First-principles data

| compound | case | method | remark | energy of the final state relative to the neutral site alone and HF in the gas [eV] |
|---|---|---|---|---|
| oxygen vacancy (V_O) close to the interface between amorphous La2O3 and amorphous SiO2 | 1.2 Å into the amorphous SiO2 from interface 1, total charge 0, reaction: Si-Si + HF → Si-F + H-Si | RPBE | one path at one site in one model; may include a change elsewhere in the stack; the products have a lower arrangement; not checked against measurements | -0.79 |
| regular Al–O bond, near-interface, Al2O3 on Ge(001) | 0.9 Å into the amorphous Al2O3 from interface 1, the upper (001) face of Ge against Al2O3, total charge 0, reaction: Al-O + HF → Al-F + H-O | r2SCAN meta-GGA | one path at one site in one model; the end is hardly a minimum; not checked against measurements | 0.52 |